First-principles data

InGaZnO4 (amorphous, quench rate = 270 K/ps), O atom (bonded to 2 In and 2 Zn; to 3 In and 1 Zn without the defect; 3.48 Å from the defect) at interstitial H (charge -1; as a hydroxyl; nearest metals Zn at 2.6 Å, Zn at 2.7 Å, Zn at 2.8 Å, In at 2.9 Å and In at 3.3 Å) by r2SCAN meta-GGA (remark: not checked against measurements; a learned potential made the glass; metals trap two of the electrons, and in HSE06 such forms are almost never as stable as charge +1; includes a lasting rearrangement of the glass; without the cell's charged background, about 0.2 eV higher per unit of positive charge; with the core hole its sign may differ) => initial-state O 1s core-level binding energy shift relative to the O average in the defect-free film 0.13 eV, initial-state O 1s core-level shift (CLS) from the same atom's binding energy in the pristine structure 0.24 eV